| Compound | System | Functional | Remark | Longitudinal surface stress along the 5.21 Å edge of the surface cell (negative if compressive) [N/m] | Surface stress perpendicular to the 5.21 Å cell edge (tensile positive) [N/m] | Shear surface stress along the 5.21 Å cell edge (absolute value) [N/m] |
|---|---|---|---|---|---|---|
| a free-standing (-101) film of 8 cation layers cut from monoclinic (P21/c) Hf0.5Zr0.5O2 | Hf and Zr in alternate planes, with 5 H2O taken up on each face per 35 Å² cell | r²SCAN+rVV10 | not checked against measurements | 1.06 | 1.94 | 0.01 |